Computed values

HSE06-D3(BJ)//r2SCAN+rVV10 with a CCSD(T) cluster correction predicts that the etch step (*O)Si(OH)3 + H2O(g) + H2O(g) → *OH + H2O(g) + Si(OH)4(g) (H2O breaking the last Si-O back bond, with a second H2O as the proton's relay; once the site has reacted with 1 H2O) on α-quartz SiO$_2$(0001) surface with 9.7 geminal OH groups per nm² (supercell cross-section 1.44 nm²) (remark: not checked against measurements) has a pre-reaction coadsorption energy of the two molecules (negative values indicate binding) of -1.08 eV, an overall reaction energy (isolated reactants to isolated products) of 1.25 eV and a reaction energy from separated reactants to adsorbed products of -0.88 eV.

ωB97M-V//r2SCAN+rVV10 predicts that the etch step (*Si)2(*SiH)Si(OH) + H2O(g) + NH3(g) → (*Si)2Si(OH)2 + *SiH2 + NH3(g) (H2O breaking the Si-Si dimer bond, with NH3 as the proton's relay) on Si(100)-(2×1), with one H on each dimer atom (1.18 nm² cell) (remark: not checked against measurements) has a ΔE$_{co}$-ads of the two molecules prior to reaction (negative means binding) of -0.86 eV, an overall reaction energy, separated reactants to separated products of -1.23 eV, a reaction energy from the separated reactants to the adsorbed products, before desorption of -1.77 eV and an energy to desorb the gaseous product of 0.54 eV.